DFT results

orthorhombic ordered Hg0.5Zn0.5S [Pmn2_1, No. 31], 300 K
functional: r²SCAN
phonon thermal conductivity: 1.3 W/m-K
lattice thermal conductivity κ_pure of isotopically pure material: 1.4 W/m-K
polycrystalline lattice thermal conductivity (100 nm grain size): 0.97 W/m-K
lattice contribution to the thermal diffusivity: 0.79 mm²/s
C_V/V: 1.70 MJ/(m³ K)
heat-capacity-weighted anharmonic phonon linewidth as a percentage of frequency: 3.7

monoclinic KTi2F7 [P2/m, No. 10]
functional: r2SCAN+U and HSE06
optical dielectric constant: 2.35
ε_ion: 6.83
refractive index: 1.53
n_max − n_min: 0.032
reflectivity below the band gap: 0.044
electronic polarizability: 9.84 Å³ per formula unit